With DFT (r2SCAN), we obtain for orthorhombic Ti8PbGe3 (space group Imm2, No. 44) (at p = 5 GPa) a minimum optical phonon frequency ω_min at the Γ point (imaginary modes negative) of 99.76 cm^-1.
Calculations on Zr2As (space group I4/mmm) with DFT-PBEsol yield a cell volume per atom of 19 Å³ per atom.
Calculations on tetragonal In3GaAl2As6 (space group P-4m2, No. 115) with DFT (r2SCAN) yield a calculated smallest direct gap of 0.868 eV.
Calculations on monoclinic Na2Li2TiO4 (space group C2/m, No. 12) with DFT-PBEsol yield an elastic-constant Debye temperature T_D of 622.6 K.